1. m-hafnium dioxide, substitutional Co on the Hf site, spin state with total moment 3 μB for defect charge +2 and 2 μB for defect charge +1, metastable form of the defect at charge +2: DD-r²SCAN (remark: the same atoms are lower as another defect; the spin is unsure; such values missed their lab check) vertical luminescence energy for conduction-band electron capture, initial defect charge +2 4.60 eV
2. β-silicon nitride, C–H complex (C(Si)–Hᵢ), M_tot = 0 μ_B at q = +1, M_tot = 1 μ_B at q = 0: HISS (remark: one charge is never the lowest (negative U); such values missed their lab check) vertical luminescence energy for conduction-band electron capture, initial defect charge +1 2.18 eV, vertical excitation energy from the defect level to the CBM, initial charge state 0 4.55 eV, Eem^vert (h⁺ capture, initial q = 0) 2.07 eV, vertical photoionization energy for hole emission from charge state +1 4.45 eV
3. diamond cubic silicon [Fd3̄m], vacancy–O complex (V(Si)–Oᵢ), M_tot = 1 μ_B at q = +1, M_tot = 0 μ_B at q = 0: DD-r²SCAN (remark: a lower electronic state was found; such values missed their lab check) vertical luminescence energy for conduction-band electron capture, initial defect charge +1 0.76 eV, vertical photoionization energy for hole emission from charge state +1 0.39 eV
4. alpha-quartz silicon dioxide, substitutional Al on the Si site, M_tot = 2 μ_B at q = +1, M_tot = 1 μ_B at q = 0: HSE (remark: such energies were too low in their lab check) vertical luminescence energy for conduction-band electron capture, initial defect charge +1 6.53 eV, vertical photoionization energy for hole emission from charge state +1 1.29 eV
5. 3C-silicon carbide, missing Si atom, spin state with total moment 2 μB for defect charge 0 and 3 μB for defect charge -1, metastable form of the defect at charge 0: HSE (remark: may be a broken-symmetry spin state; such energies were too low in their lab check) vertical luminescence energy for conduction-band electron capture, initial defect charge 0 0.67 eV, vertical excitation energy from the defect level to the CBM, initial charge state -1 1.13 eV, Eem^vert (h⁺ capture, initial q = -1) 1.10 eV, vertical photoionization energy for hole emission from charge state 0 1.55 eV